Simulation summary

V_O near the SiO2/polar-face 4H-SiC interface (model 3), 3.2 Å from interface 1 on the amorphous SiO2 side, Si-face (0001) 4H-SiC/SiO2 interface, bonded to 2 Si atoms by HSE (remark: one site in one model; one charge is only metastable; this method missed its lab check) => trap energy E_T − E_V for the 0/-1 transition, with respect to the a-SiO2 valence band 8.28 eV, CTL (0/-1) depth below the a-SiO2 CBM -0.81 eV, 0/-2 trap level above the valence band edge of 4H-SiC 4.62 eV, ε(0/-2) relative to the conduction band minimum of 4H-SiC, measured downward -1.49 eV, trap energy E_T − E_V for the 0/-2 transition, with respect to the a-SiO2 valence band 7.24 eV, CTL (0/-2) depth below the a-SiO2 CBM 0.24 eV